Simulation summary

Q: What does r²SCAN give for an O vacancy in a sandwich of monoclinic ZrO2(010) between TiN(001) electrodes (in the m-ZrO2 dielectric, 9.8 Å from the terminating plane of the electrode at interface 1, first shell of 3 Zr, density per area 9.2×10¹³ cm⁻²) (remark: one site in one model)?
A: The charge state at the electrode's Fermi level is 0.00 e, the number of Bader electrons that the electrode gains from the defect is 0.00 and the shortest distance across the vacancy, Zr-Zr is 3.33 Å.

Task: estimate the r²SCAN result for V_O in Pt(111)/a-HfO2/Pt(111) (distance to the outermost electrode plane 5.6 Å, interface 1, in am-HfO2, coordination 3 Hf, sheet density 9.9×10¹³ cm⁻²) (remark: one site in one model; only metastable here).
Answer: charge state at the electrode's Fermi level 2 e, number of Bader electrons that the electrode gains from the defect 0.88 and shortest distance across the vacancy, Hf-Hf 3.34 Å